DFT results

Crystal, Case, Method, Remark, (+2/+1) charge transition level above the VBM of In0.5Ga0.5As [eV], (+1/0) charge transition level above the VBM of In0.5Ga0.5As [eV], (0/-1) charge transition level above the VBM of In0.5Ga0.5As [eV]
oxygen vacancy with an added nitrogen atom near the interface of Al2O3 deposited on In0.5Ga0.5As(110), "a-Al2O3 region, distance d = 0.3 Å from interface 1, Al2O3 on the top In0.5Ga0.5As(110) face", TASK, one site in one model; one charge is only metastable; includes a wider rearrangement of the stack; the same calculation in HSE06 missed its lab check, -1.64, -0.35, 0.90